Calculated properties

Mn1 Ni1 Si4 (P4/mmm, tetragonal)
functional: MACE-MPA-0 (machine-learned potential)
lowest optical-branch frequency at the BZ center (negative for an imaginary mode): 87.73 cm-1

C8H6N2S6 (P21/c), at 1.5 GPa
functional: r2SCAN+D3(BJ)
lowest optical-branch frequency at the BZ center (negative for an imaginary mode): 34.03 cm-1

Li1 O6 Ru1 Sr2 (I4/m, tetragonal)
functional: SevenNet-0 (machine-learned potential)
lowest optical-branch frequency at the BZ center (negative for an imaginary mode): 64.89 cm-1

Cu1 Se4 Zn3 (P4̄3m, cubic)
functional: r²SCAN
lowest optical-branch frequency at the BZ center (negative for an imaginary mode): 73.83 cm-1

Au1 H6 Rb2 Tl1 (Fm3̄m, cubic)
functional: WC
lowest optical-branch frequency at the BZ center (negative for an imaginary mode): 76.25 cm-1

Cd2 S7 Zn5 (R3m, rhombohedral)
functional: Stillinger-Weber (force field)
lowest optical-branch frequency at the BZ center (negative for an imaginary mode): 36.23 cm-1

V5Tl (Cmmm)
functional: HSE06
lowest optical-branch frequency at the BZ center (negative for an imaginary mode): 118.7 cm-1

Co1 F6 Ga1 (R3̄, rhombohedral)
functional: PET-OMat-S (machine-learned potential)
lowest optical-branch frequency at the BZ center (negative for an imaginary mode): 114.5 cm-1

Al2 Mn3 Si1 (Cmmm, orthorhombic)
functional: PBEsol
lowest optical-branch frequency at the BZ center (negative for an imaginary mode): 202.0 cm-1

MgCd2Zn3Te6 (Pmm2)
functional: PBEsol
lowest optical-branch frequency at the BZ center (negative for an imaginary mode): 27.57 cm-1

CS2 (P42/mnm), at 2 GPa
functional: HSE06+D3
lowest optical-branch frequency at the BZ center (negative for an imaginary mode): 63.30 cm-1

Os4 Rh5 (I4/mmm, tetragonal)
functional: PBEsol
lowest optical-branch frequency at the BZ center (negative for an imaginary mode): 121.8 cm-1

Cu3 Mn1 Ni3 (I4mm, tetragonal)
functional: MACE-MPA-0 (machine-learned potential)
lowest optical-branch frequency at the BZ center (negative for an imaginary mode): 84.93 cm-1

Cu9 Ni3 Pt1 Zn2 (Cm, monoclinic)
functional: PET-OMat-S (machine-learned potential)
lowest optical-branch frequency at the BZ center (negative for an imaginary mode): 58.86 cm-1

Pd1 V5 (C2/m, monoclinic)
functional: PBEsol
lowest optical-branch frequency at the BZ center (negative for an imaginary mode): 150.8 cm-1

Co4 Ni3 Ru1 (Pmm2, orthorhombic)
functional: r²SCAN
remark: doubtful
lowest optical-branch frequency at the BZ center (negative for an imaginary mode): 62.31 cm-1

Ca8 Co1 (Fm3̄m, cubic)
functional: PET-OMat-S (machine-learned potential)
lowest optical-branch frequency at the BZ center (negative for an imaginary mode): 62.24 cm-1

Hg1 Mg1 Se1 Te1 (R3m, rhombohedral)
functional: PBEsol
lowest optical-branch frequency at the BZ center (negative for an imaginary mode): 25.20 cm-1

SrB2S4 (I4/m)
functional: PET-MAD-S 1.6 (machine-learned potential)
lowest optical-branch frequency at the BZ center (negative for an imaginary mode): -80.18 cm-1

Pb4 Se2 Sn1 Te3 (R3m, rhombohedral)
functional: MACE-MPA-0 (machine-learned potential)
lowest optical-branch frequency at the BZ center (negative for an imaginary mode): 26.00 cm-1

Cu3BrI2 (Imm2)
functional: PBEsol
lowest optical-branch frequency at the BZ center (negative for an imaginary mode): 44.05 cm-1

S1 Se1 Ti1, ultrathin sheet
functional: LDA
lowest optical-branch frequency at the BZ center (negative for an imaginary mode): 143.4 cm-1

Cr1 Hf1 N4 Ti2 (Cmmm, orthorhombic)
functional: PET-OMat-S (machine-learned potential)
lowest optical-branch frequency at the BZ center (negative for an imaginary mode): 98.75 cm-1

Au1 Ir2 Zr1 (P4/mmm, tetragonal)
functional: PBEsol
lowest optical-branch frequency at the BZ center (negative for an imaginary mode): 111.0 cm-1

Ag3 Pt5 (R3̄m, rhombohedral)
functional: MACE-MPA-0 (machine-learned potential)
lowest optical-branch frequency at the BZ center (negative for an imaginary mode): 69.19 cm-1

Cs1 I5 Zn2 (C2, monoclinic)
functional: GAM
lowest optical-branch frequency at the BZ center (negative for an imaginary mode): 16.38 cm-1

Co1 In6 Ni1 (P4/mmm, tetragonal)
functional: PET-OMat-S (machine-learned potential)
lowest optical-branch frequency at the BZ center (negative for an imaginary mode): -28.70 cm-1

Cd5 S4 Te2 Zn1 (P3m1, trigonal)
functional: r²SCAN
lowest optical-branch frequency at the BZ center (negative for an imaginary mode): 18.71 cm-1

In2 Si1 (Fm3̄m, cubic)
functional: PET-OMat-S (machine-learned potential)
lowest optical-branch frequency at the BZ center (negative for an imaginary mode): 99.87 cm-1

Ni5Li2Sn (I4/mmm)
functional: SevenNet-0 (machine-learned potential)
remark: doubtful: it relaxed to a cell whose proportions differ from the given one's by over 8%
lowest optical-branch frequency at the BZ center (negative for an imaginary mode): 118.1 cm-1

Hf1 N2 Ru2 Ti1 (Pm, monoclinic)
functional: SevenNet-l3i5 (machine-learned potential)
lowest optical-branch frequency at the BZ center (negative for an imaginary mode): 85.12 cm-1

Ag1 Ga1 Pd1 Zn1 (F4̄3m, cubic)
functional: PBEsol
lowest optical-branch frequency at the BZ center (negative for an imaginary mode): 111.2 cm-1